Calculated properties

formula	space group	case	functional	remark	result
NiSi3Zr2	P63/mmc	-	HISS	-	volume 14.4 Å³/atom
Au6Bi3SbSn2	Amm2	+1.6% uniaxial strain along [001]	HSE06 hybrid DFT	-	volume 24.7 Å³/atom
Ga2In2SSe5	P-3m1	-	rev-vdW-DF2	doubtful: the average over energy may be far from the value at the Fermi level itself, and can even change the other way	density of states within about 0.2 eV of the Fermi level 0.401 states/eV per atom
ZrCu4Mg	F-43m	-	r2SCAN meta-GGA	-	volume 14.3 Å³/atom